Simulation summary

| crystal | symmetry | system | functional | remark | γ_surf [J/m^2] |
|---|---|---|---|---|---|
| Ni2GeSi | P21/m | (010) surface, 3.4 Å film | RPBE | doubtful: it includes the strain energy of another functional's geometry | 1.3 |
| ZrTiNbN₃(010) surface | #44 | slab thickness = 6.6 Å | GGA-PBEsol | - | 1.5 |
| WMo4 | Fmmm | (010) surface, 6.7 Å film | MACE-MPA-0 (machine-learned potential) | - | 2.9 |
| WNb(010) surface | #65 | slab thickness = 9.1 Å | r²SCAN | doubtful: it includes the strain energy of another functional's geometry | 2.8 |